At the PBEsol level, a substitutional Ir impurity at the As site in CaIn2As2O7 (space group R32, no. 155) (1 in every 6 substituted) (remark: doubtful) shows a ΔE_sub of 4.28 eV.

According to r2SCAN, Al substituting for Si (next to 6 Fe, 1 Ir and 6 Si) in Fe3IrSi4 (space group R3) (1 in 16) (remark: doubtful: the cells may differ in a second way, such as a distortion that only some of them made, so their differences needn't come from the stated change) has a ΔE_sub of -0.16 eV.

According to r2SCAN-L, a substitutional P impurity at the Ru site in modified-fluorite RuO2 (1 in every 8 substituted) (remark: doubtful: it includes the strain energy of another functional's geometry) has a ΔE_sub of 0.26 eV.

At the r2SCAN+SOC level, a substitutional Si impurity at the C site in Hf4C2SbTe (space group P-6m2, no. 187) (1 in every 8 substituted) shows a ΔE_sub of 1.73 eV.